First-principles data

r²SCAN gives BaScGe (P4/nmm) a per-atom electron population of the occupied Ge(4p) states of 3.9 and an occupied Ge 4p band center relative to the Fermi level of -2.15 eV. r²SCAN gives Li6SeBr2Cl2 (C2/m) a formation energy per atom of -1.70 eV/atom. r²SCAN predicts that CsPO2Cl2 (Pnma) has an E_above_hull of 0.0 meV per atom, a cohesive energy E_c of 3.98 eV/atom and a ρ_calc of 3.10 g/cc. r²SCAN predicts that LaGeF (Cmcm) has a mean Bader charge on lanthanum atoms of 1.82 e, a mean Bader charge on germanium atoms of -0.97 e and a mean Bader charge on fluorine atoms of -0.85 e. r2SCAN+rVV10 shifted to the HSE06 gap predicts that Ge(SO4)2 (C2/m) has a threshold energy for direct absorption of 1 per micrometer of 6.30 eV, a calculated absorption edge offset above E_g of 0.56 eV, a threshold energy for direct absorption of 10 per micrometer of 6.93 eV, an α at 589 nm (direct transitions only) of 0.00 per μm and a photovoltaic efficiency limit of a 0.5 μm film from direct optical transitions of 0.0 %. r²SCAN predicts that ZrNiBN (P4/nmm) has a g(E_F) of 0.35 per eV per atom. HSE predicts that C6H5FN2O4 (Pc) has a calculated minimum direct energy gap of 4.66 eV and a calculated fundamental gap including spin–orbit effects of 4.63 eV. r²SCAN gives Ba2PdRuO6 (I4/m) a calculated band gap E_g of 0.00 eV. r²SCAN gives NaMnAs (P4/nmm) a m_h* (ab plane) of 0.47 m_0 and a c-axis hole effective mass of 11 m_0. r²SCAN gives Ta3Nb3Au (P-1) a bulk resistivity times mean free path along the axis where the product is largest of 20.3 ×10⁻¹⁶ Ω m². r²SCAN gives V4AlSn (P4/mmm) a cell volume per atom of 15.3 Å³/atom. r2SCAN+rVV10 predicts that Al2SbP (P-4m2) has an elastic modulus c11 of 133 GPa, an elastic modulus c12 of 28.3 GPa, an elastic modulus c13 of 52.7 GPa, an elastic modulus c33 of 108 GPa, an elastic modulus c44 of 50.5 GPa and an elastic modulus c66 of 27.7 GPa. r²SCAN gives Zr2AgIn2 (C2/m) a per-atom electron population of the occupied In(5p) states of 2.3 and an occupied In 5p band center relative to the Fermi level of -3.04 eV. r²SCAN predicts that Ba(SeH)F (Amm2) has an energy separation between the two highest valence bands of 0.37 eV. r²SCAN predicts that MnB2 (Pmmn) has a g(E_F) of 0.21 per eV per atom. r²SCAN gives Na2CaPaF8 (I-4m2) an electron density-of-states effective mass of 15 m_0, an effective density of states in the conduction band at 300 K of 1.5e+21 cm⁻³, a ΔE to next CB (same spin) of 0.00 eV, an energy separation to the opposite-spin conduction band minimum of 0.63 eV, a valence-band density-of-states effective mass of 22 m_0 and an effective density of states in the valence band at 300 K of 2.6e+21 cm⁻³. r2SCAN+rVV10 gives CsMnCmSe3 (Cmcm) a m_h* (∥ a) of 2.9 m_0, a b-axis hole mass m_h,b of 3.9 m_0 and a c-axis hole effective mass of 4.4 m_0. r²SCAN predicts that CaAu2Zn10 (Fmmm) has a calculated fundamental gap including spin–orbit effects of 0.00 eV. r2SCAN+rVV10 gives La2GaP (Cmcm) a V_zz(Ga) of -3.05 ×10²¹ V/m², an asymmetry parameter of the electric field gradient at Ga of 0.38, an unsigned quadrupole coupling constant (QCC) of Ga of 12.6 MHz, a highest Ga NQR frequency of 6.45 MHz, a V_zz(P) of -0.74 ×10²¹ V/m² and an asymmetry parameter of the electric field gradient at P of 0.23. r²SCAN predicts that MnAu4Al (C2/m) has a V_zz(Mn) of 0.92 ×10²¹ V/m², an asymmetry parameter of the electric field gradient at Mn of 0.16, an unsigned quadrupole coupling constant (QCC) of Mn of 7.31 MHz, a highest Mn NQR frequency of 2.18 MHz, a V_zz(Al) of -0.61 ×10²¹ V/m² and an asymmetry parameter of the electric field gradient at Al of 0.26. r²SCAN predicts that Au3InBi (P21/m) has a formation energy per atom of -0.06 eV/atom. r²SCAN predicts that VIr3Ga2 (P4/mmm) has a shortest Ir–Ga distance of 2.61 Å and a shortest V–Ir distance of 2.67 Å. r2SCAN+rVV10 predicts that C8H24Cl6N2Re (Fm-3m) has a formation energy per atom of -0.36 eV/atom. r2SCAN+rVV10 gives Cm2Sb (I4/mmm) an absorption cross section per unit volume of a small sphere in water from 400 to 700 nm of 14 μm²/μm³ and an absorption cross section per unit volume of a small sphere in water from 700 to 1350 nm of 7.3 μm²/μm³.